According to HSE06 on r2SCAN+rVV10 geometries, a free-standing (011) film of 6 cation layers cut from polar orthorhombic (Pca21) HfO2 (polar axis c, bare) (remark: not checked against measurements; it may have no barrier to the lower form; only metastable; the k-mesh can miss a band edge) has an ionization potential of the positively poled surface of 5.61 eV, an ionization energy (IE) at the face with negative polarization charge of 7.01 eV, a χ (P⁺ surface) of 1.47 eV, an electron affinity (negative polarization face) of 2.87 eV and a calculated band gap E<sub>g</sub> (counting any surface states) of 4.14 eV.